Calculated properties

compound  symmetry  system  theory  remark  result
amorphous HfO2 with 6.7 F atoms/nm²  -  C atom (bonded to 3 H and C; one of 2 alike) of intact adsorbed iPrOH, coverage 0.84 × 10¹⁴ cm⁻²  r²SCAN on r²SCAN+rVV10 geometries  one small patch, and a learned potential made the glass; the surface is metastable, as it has a lower form; a bond of the surface opens  Bader charge of C (ground state) 0.00 e; Bader charge of C (with the core hole, counting its charge) -1.11 e; adsorbate's gain of Bader electrons with the core hole (which overstates the charge transfer) 0.07
amorphous InGaZnO_x (In/Ga/Zn molar ratio 1/4/1)  -  Ga atom (bonded to 4 O; 2.63 Å from the defect) at interstitial H (charge -1; as H on metal; nearest metals Ga at 1.7 Å, Zn at 1.9 Å, Ga at 2.5 Å, Ga at 2.6 Å and Ga at 3.2 Å)  r²SCAN  such values missed their lab check; a learned potential made the glass; usually not the lowest form at this charge  quadrupole coupling C_Q of ⁷¹Ga 13.0 MHz; field-gradient asymmetry η 0.09
monoclinic ZrO2  P21/c  C on O's site next to Y on Zr's site, charge +2, spin 1/2, on the O site with 3 Zr at a mean 2.09 Å, about C1 symmetry, nucleus: O with 1 C at 1.40 Å and 3 Zr at 2.24 to 2.57 Å, 1.4 Å from the atom with the most spin  r²SCAN on HSE06 geometries  in a test radical the isotropic part was over 25% off the all-electron value  isotropic ¹⁷O hyperfine coupling a -17.3 MHz; axial ¹⁷O hyperfine coupling b (A∥ = a + 2b) -12.9 MHz
α-cristobalite SiO2(101) with a single-silanol density of 4.9 nm⁻²  -  band of the Mo-O stretch of O bonded to Mo (one mode per cell) at the reacting site before the step O-MoOCl3* + H2S → O-MoOCl2(SH)* + HCl (earlier: MoOCl4 binds at O-H and loses Cl as HCl), 1.6 nm² supercell  r²SCAN+rVV10  not checked against measurements  infrared intensity (per cell, field normal to the surface) 11 km/mol
Si-N bond breaking by acid hydrolysis (H3O⁺, aqueous) in the SiF3-N(CH3)2 cluster model of SiCN  -  3 added explicit waters, c(etchant) = 1 mol/L, along the associative path  ωB97M-V/C-PCM//B3LYP-D4  this method missed its lab check; the change with temperature is unreliable; ωB97M-V's Si-N barriers are far below those from measured etch rates  log10 of the Eyring rate per bond in s⁻¹ (80 °C, 1 mol/L of etchant) 3.8; log10 of the Eyring rate per bond in s⁻¹ (160 °C, 1 mol/L of etchant) 4.5
amorphous Ga-Zn-O with Ga:Zn = 1:2  -  Zn atom (bonded to 4 O at 1.93 to 2.09 Å) (the lower in coupling of 2 such), quenched, defect-free, sample ID 7  r²SCAN with semicore states  such values missed their lab check; a learned potential made the glass  quadrupole coupling C_Q of ⁶⁷Zn -17.3 MHz
Ru(cod)(CO)3 adsorbed on Ru(0001) precovered with 7.5 NH per nm²  -  1.59 nm² cell, cod: 1,5-cyclooctadiene  RPBE//rev-vdW-DF2  the same calculation in rev-vdW-DF2 missed its lab check on clean surfaces; it may split as it lands; a ligand is bound by another atom than usual; the layer has a lower arrangement that the search missed  change in adsorption energy from the clean surface (positive if weaker) 1.47 eV
rhodium thermal ALD on the Rh(111) surface by alternating RhH(PF3)4 and O2 pulses  -  doses: 10 Pa for 2 s then 100 Pa for 10 s, with 5 s purges  a mean-field microkinetic model on r²SCAN+rVV10//rev-vdW-DF2 (worse than guessing on published processes)  this model missed its lab check; the slab's lower magnetic state isn't used; no growth of Rh, with solid RhO2 favoured; that may be false, as this functional puts deposition too far uphill; the precursor alone deposits more if its residues can form a compound; not yet steady  net Rh growth per cycle (400 °C) 0.14 atoms/nm²
near-interface C_O in an a-HfO2/a-InGaZnO4 stack  -  0.9 angstroms inside the InGaZnO4 (amorphous) from interface 1  r²SCAN  one site in one model; shallow levels aren't counted; includes a wider rearrangement of the stack; its depth differs with its charge  stable charge with the Fermi level at the VBM of amorphous InGaZnO4 6 e; stable charge with the Fermi level at the CBM of amorphous InGaZnO4 4 e
AlN(000-1) with adsorbed H  -  reaction GaCl(g) → GaCl* (adsorption of a growth species), H on 3 of every 4 surface atoms, 1.00 nm² slab cell  ωB97M-V//r²SCAN+rVV10  not checked against measurements  adsorption energy (negative if bound) -1.41 eV
amorphous Ga-Zn oxide (Ga:Zn = 5:1)  -  Ga atom (bonded to 4 O at 1.81 to 1.96 Å), defect-free, quenched sample 5  r²SCAN with semicore states  such values missed their lab check; a learned potential made the glass  quadrupole coupling C_Q of ⁷¹Ga -21.1 MHz
bare Ir(111)  -  Al atom (in C4H10AlO; bonded to O and C, and to 2 Ir of the surface) of the adsorbed product of the step AlMe2(OiPr) → AlMe(OiPr)* + Me*, coverage 0.98 per nm²  RPBE ΔSCF on r²SCAN+rVV10 geometries  not checked against measurements; the product may have lower forms  core-level Al 2p3/2 binding-energy shift (relative to Al bonded to O and 2 C in gaseous AlMe2(OiPr), after adding the adsorbate-free surface's work function) -1.49 eV
polar orthorhombic (Pca21) Hf0.5Zr0.5O2 with Sn on 6.25% of the cation sites  -  (111) film at 0% biaxial strain, one quasi-random Hf15Zr15Sn2O64 cell, lowest unconstrained path found for polarization reversal in 32 formula units  HSE06 on r²SCAN+rVV10 geometries  -  computed band gap (at the transition state) 5.65 eV
inward transport of atomic fluorine at the ScSi (010) facet terminated by scandium  -  cell axes with c < a < b, adsorbed F at 10.3 nm⁻² (6/cell), least-bound atom only, rest left on the surface, inward from its best surface site to its best site in the top 2.15 Å  RPBE + harmonic transition-state theory on rescaled rev-vdW-DF2 geometries and vibrations  not checked against measurements; rough, as the saddle is mainly a motion of other atoms; the saddle leads to a state with another adatom moved  log10 of the rate constant in s⁻¹ (200 °C) 1.9; log10 of the rate constant in s⁻¹ (300 °C) 3.9; log10 of the rate constant in s⁻¹ (400 °C) 5.2
defect complex of an oxygen vacancy and an added fluorine atom near the a-HfO2/a-SiO2 heterointerface (model 2)  -  0.3 angstroms inside the HfO2 (amorphous) from interface 1  HISS  one site in one model; a lower structure may be missing; not checked against measurements  passivation reaction energy (negative if exothermic) exchanging atoms with F2 molecules (Fermi level at mid-gap of amorphous HfO2) -4.57 eV; passivation reaction energy (negative if exothermic) from HF, releasing 1/2 H2 (Fermi level at mid-gap of amorphous HfO2) -1.53 eV
cleavage of B-O in BF2-OSi(OH)3 (cluster model for borosilicate glass) by 2 × HF, in water  -  reactants plus 3 explicit H2O, preformed etchant complex conc. 1 M, associative mechanism  r²SCAN-D4/SMD//B3LYP-D4  this method missed its lab check; no saddle was found, so a constrained structure stands in for it  Gibbs energy of the third transition state relative to the separated reactants (B-O breaks, 25 °C) 38.5 kJ/mol